Simulation summary

When an anatase TiO2 supercell of 16 formula units with 1 Ti replaced by Sc and 1 Li added interstitially (most stable configuration found, fully relaxed cell) is calculated with HSE06 on r2SCAN+rVV10 geometries (remark: the same calculation in r2SCAN+rVV10 missed its lab check; the rutile cell can't hold a distortion that may lower it; these methods wrongly put other TiO2 phases below rutile), the energy relative to the rutile phase is -107.4 meV per formula unit.
When the anatase polymorph of TiO2 with substitution of 1 Ti by B and 1 O by F in every 16 formula units (most stable configuration found, fully relaxed cell) is calculated with LDA (remark: the same calculation in r2SCAN+rVV10 missed its lab check; the rutile cell can't hold a distortion that may lower it; these methods wrongly put other TiO2 phases below rutile), the energy relative to the rutile phase is -1.1 meV per formula unit.
When an anatase TiO2 supercell of 8 formula units with 2 Ti replaced by In and 2 H added interstitially (most stable configuration found, fully relaxed cell) is calculated with LDA (remark: the same calculation in r2SCAN+rVV10 missed its lab check; these methods wrongly put other TiO2 phases below rutile), the energy relative to the rutile phase is 32.7 meV per formula unit.
When an anatase cell of 16 TiO2 units with 2 Ga and 1 Mo occupying Ti positions (most stable configuration found, fully relaxed cell) is calculated with HSE06 on r2SCAN+rVV10 geometries (remark: the same calculation in r2SCAN+rVV10 missed its lab check; these methods wrongly put other TiO2 phases below rutile), the energy relative to the rutile phase is -57.0 meV per formula unit.
We ran HSE06 on r2SCAN+rVV10 geometries on an α-PbO2-type (TiO2)_16 cell with Y occupying 1 and P occupying 1 of the Ti positions (most stable configuration found, fully relaxed cell) (remark: the same calculation in r2SCAN+rVV10 missed its lab check; the rutile cell can't hold a distortion that may lower it; the α-PbO2-type cell is partly reconstructed; these methods wrongly put other TiO2 phases below rutile; the α-PbO2-type cell's phonons weren't tested) and found that its energy relative to the rutile phase is -26.8 meV per formula unit.
When an anatase cell of 16 TiO2 units with 1 Sc and 1 V occupying Ti positions (most stable configuration found, fully relaxed cell) is calculated with PBEsol (remark: the same calculation in r2SCAN+rVV10 missed its lab check; these methods wrongly put other TiO2 phases below rutile), the energy relative to the rutile phase is -49.9 meV per formula unit.
When α-PbO2-type TiO2 with 1 Dy for Ti and 1 F for O in 16 formula units (lowest arrangement found, stress-free) is calculated with r2SCAN+rVV10 (remark: this method missed its lab check; the rutile cell can't hold a distortion that may lower it; these methods wrongly put other TiO2 phases below rutile; the α-PbO2-type cell's phonons weren't tested), the energy relative to the rutile phase is -44.0 meV per formula unit.
We ran PBEsol on the anatase polymorph of TiO2 with substitution of 1 Ti by La and 1 O by Cl in every 16 formula units (most stable configuration found, fully relaxed cell) (remark: the same calculation in r2SCAN+rVV10 missed its lab check; the rutile cell can't hold a distortion that may lower it; these methods wrongly put other TiO2 phases below rutile) and found that its energy relative to the rutile phase is -15.1 meV per formula unit.